| Formula | Symmetry | Functional | V/N [Å³ per atom] |
|---|---|---|---|
| Li3Zn(CO3)(PO4) | P21 | r²SCAN | 10.2 |
| Zr<sub>4</sub>MnBi<sub>2</sub> | I4/mcm | r²SCAN | 23.9 |
| CsRb2AlBi2 | Ibam | r²SCAN+rVV10 | 44.3 |
| Ba<sub>3</sub>MnPu<sub>2</sub>O<sub>9</sub> | P-3m1 | r²SCAN+U | 15.5 |
| Sc<sub>2</sub>Ti<sub>2</sub>SbAs | I4mm | r²SCAN | 19.5 |
| IrICl<sub>2</sub> | P-1 | r²SCAN+rVV10 | 26.0 |
| Ca<sub>2</sub>Pt | P-62m | r²SCAN | 25.7 |
| Sr<sub>3</sub>Fe<sub>2</sub>TiO<sub>9</sub> | P-3m1 | r²SCAN+U | 11.6 |